| Compound | System | Theory | Remark | Result |
|---|---|---|---|---|
| P at the Σ11 (332)[1-10] symmetric tilt grain boundary in bcc Mo | interstitial, 1.07 solute atoms per nm² | r2SCAN + Landauer transport | this method missed its lab check on pure metals' clean boundaries; may not be converged | RA_doped − RA_clean 0.020 fΩ m²; resistance–area product (RA) 0.934 fΩ m²; R̄ 52.9 %; Landauer conductance per unit area 0.5665 ×10¹⁵ S/m² |
| B at a (11-21)[1-100] STGB in hcp Ru | interstitial, 4.77 solute atoms per nm² | LAK + Landauer transport | the same calculation in r2SCAN missed its lab check on pure metals' clean boundaries; may not be converged | RA_doped − RA_clean 0.266 fΩ m²; resistance–area product (RA) 0.664 fΩ m²; R̄ 51.1 %; Landauer conductance per unit area 0.7695 ×10¹⁵ S/m² |
| H-decorated Σ7(321)/[-111] STGB in fcc-Cu | interstitial, 1.05 solute atoms per nm² | LAK + Landauer transport | the same calculation in r2SCAN missed its lab check on pure metals' clean boundaries; may not be converged | RA_doped − RA_clean 0.028 fΩ m²; resistance–area product (RA) 0.190 fΩ m²; R̄ 17.9 %; Landauer conductance per unit area 0.9382 ×10¹⁵ S/m² |
| Al segregated at the fcc Ir Σ5 (310)[001] symmetric tilt GB | substituting for Ir, 1.07 solute atoms per nm² | r2SCAN + Landauer transport | this method missed its lab check on pure metals' clean boundaries; may not be converged | RA_doped − RA_clean 0.045 fΩ m²; resistance–area product (RA) 0.835 fΩ m²; R̄ 63.0 %; Landauer conductance per unit area 0.7554 ×10¹⁵ S/m² |
| Ag substituting for Al at the Σ5 (210)[001] symmetric tilt grain boundary in L12 Al3Sc | 2.68 solute atoms per nm² | r2SCAN + Landauer transport | this method missed its lab check on pure metals' clean boundaries; may not be converged | RA_doped − RA_clean 0.77 fΩ m²; resistance–area product (RA) 2.30 fΩ m²; R̄ 57.0 %; Landauer conductance per unit area 0.2476 ×10¹⁵ S/m² |
| O at the asymmetric 52.2° grain boundary (3 -4 0)/(2 -11 10) (Σ75) in CsCl-type RuAl | lowest arrangement found, 1.5 solute atoms per nm² | LAK + Landauer transport | the same calculation in r2SCAN missed its lab check on pure metals' clean boundaries | RA_doped − RA_clean 0.182 fΩ m²; resistance–area product (RA) 1.59 fΩ m²; average electron reflection coefficient, incident from the (3 -4 0) grain 68.3 %; average electron reflection coefficient, incident from the (2 -11 10) grain 68.5 %; Landauer conductance per unit area 0.4288 ×10¹⁵ S/m² |
| Cl substituting for Cu at the (211) twin boundary in θ-CuAl2 | 1.36 solute atoms per nm² | LAK + Landauer transport | the same calculation in r2SCAN missed its lab check on pure metals' clean boundaries; may include another fault beside the boundary; may not be converged | RA_doped − RA_clean 0.229 fΩ m²; resistance–area product (RA) 1.18 fΩ m²; R̄ 52.3 %; Landauer conductance per unit area 0.4446 ×10¹⁵ S/m² |
| N segregated at the fcc Rh Σ5 (210)[001] symmetric tilt GB | interstitial, 3.1 solute atoms per nm² | PBEsol + Landauer transport | the same calculation in r2SCAN missed its lab check on pure metals' clean boundaries | RA_doped − RA_clean 0.088 fΩ m²; resistance–area product (RA) 0.405 fΩ m²; R̄ 48.7 %; Landauer conductance per unit area 1.201 ×10¹⁵ S/m² |
| W substituting for Ni at the (110) twin boundary in MnP-type NiSi | 2.94 solute atoms per nm² | PBEsol + Landauer transport | the same calculation in r2SCAN missed its lab check on pure metals' clean boundaries; may not be converged | RA_doped − RA_clean 0.69 fΩ m²; resistance–area product (RA) 1.84 fΩ m²; R̄ 53.1 %; Landauer conductance per unit area 0.2888 ×10¹⁵ S/m² |
| Σ3 (112) symmetric tilt grain boundary about the [1-10] axis in CsCl-type NiAl, with Ta substituting for Ni | 4.98 solute atoms per nm² | LAK + Landauer transport | the same calculation in r2SCAN missed its lab check on pure metals' clean boundaries; may not be converged | RA_doped − RA_clean 0.928 fΩ m²; resistance–area product (RA) 1.23 fΩ m²; R̄ 56.4 %; Landauer conductance per unit area 0.4567 ×10¹⁵ S/m² |
| Σ11 (113) symmetric tilt grain boundary about the [1-10] axis in fluorite CoSi2, with P substituting for Si | 1.07 solute atoms per nm² | LAK + Landauer transport | the same calculation in r2SCAN missed its lab check on pure metals' clean boundaries; may not be converged | RA_doped − RA_clean 0.17 fΩ m²; resistance–area product (RA) 2.23 fΩ m²; R̄ 63.9 %; Landauer conductance per unit area 0.2864 ×10¹⁵ S/m² |